DFT results

Calculations on an O atom (bonded to 2 In and 1 Ga at 1.89 to 2.10 Å) in amorphous InGaZnO4 (defect-free, quenched sample 3) with DFT (r2SCAN) (remark: such values missed their lab check; a learned potential made the glass) yield a C_Q(¹⁷O) of 5.74 MHz and an EFG tensor asymmetry of 0.43.